First-principles data

Formula & Symmetry & System & Functional & Result \\
\hline
InAuNiSn & P3m1 & -0.75% equibiaxial strain in (11-20) & r²SCAN & unit-cell edge length a 4.139 Å; cell parameter along the c axis 5.198 Å; volumetric mass density 10.44 g/cc; mean NN distance 2.613 Å; shortest In–X distance (X in the first shell) 2.656 Å; maximum distance from In to its first-shell neighbors 2.814 Å \\
Ti$_{2}$NbV$_{2}$Fe & C2/m & - & r²SCAN & unit-cell edge length a 8.330 Å; unit-cell edge length b 5.126 Å; cell parameter along the c axis 4.917 Å; volumetric mass density 6.392 g/cc; mean NN distance 2.580 Å; β (conventional cell) 121.0 ° \\
Na$_{2}$LiPSe$_{4}$ & I-4 & - & r²SCAN & unit-cell edge length a 7.137 Å; cell parameter along the c axis 7.801 Å; volumetric mass density 3.341 g/cc; mean NN distance 2.467 Å \\
PdAuCuSn & P-1 & - & GGA-PBEsol & unit-cell edge length a 3.886 Å; unit-cell edge length b 3.931 Å; cell parameter along the c axis 4.176 Å; volumetric mass density 12.64 g/cc; mean NN distance 2.760 Å; average distance d$_{avg}$ from Sn to the 12 nearest atoms 2.828 Å \\